MgPdPt in Pnma was studied in r²SCAN, where its number of electrons in occupied 4d states per Pd atom equals 9.5, its occupied Pd 4d band center relative to the Fermi level equals -2.72 eV, its number of electrons in occupied 5d states per Pt atom equals 9.3 and its occupied Pt 5d band center relative to the Fermi level equals -2.95 eV. LaPtBi in P63mc was studied in r2SCAN+rVV10, where its number of electrons in occupied 5d states per La atom equals 2.1, its occupied La 5d band center relative to the Fermi level equals -3.05 eV, its number of electrons in occupied 4f states per La atom equals 0.2, its occupied La 4f band center relative to the Fermi level equals -2.27 eV, its number of electrons in occupied 5d states per Pt atom equals 9.1 and its occupied Pt 5d band center relative to the Fermi level equals -3.49 eV.